Calculated properties

N replacing O near the interface of an amorphous HfO2 layer on amorphous InGaZn4O7, 0.8 Å deep in the a-InGaZn4O7 layer measured from interface 2, bonded to 1 Hf, 1 In and 2 Zn
functional: r2SCAN
remark: one site in one model; one charge is only metastable; the glass itself may hold the carrier; includes a wider rearrangement of the stack; not converged with the cell's size; the same calculation in HSE06 missed its lab check
transition level above valence band of amorphous InGaZn4O7 (+4/+3): 1.37 eV
transition level above valence band of amorphous InGaZn4O7 (+2/+1): 1.41 eV

N replacing O near the interface of an amorphous Al2O3 layer on amorphous InGaZn4O7, a-Al2O3 side, 0.0 Å from interface 1, local coordination 2 Al + 2 Zn
functional: HSE06
remark: one site in one model; a metastable level; this method missed its lab check
transition level above valence band of amorphous InGaZn4O7 (0/-1): 1.39 eV
transition level below conduction band of amorphous InGaZn4O7 (0/-1): 1.08 eV
transition level above valence band of amorphous Al2O3 (0/-1): 1.25 eV
transition level below conduction band of amorphous Al2O3 (0/-1): 4.19 eV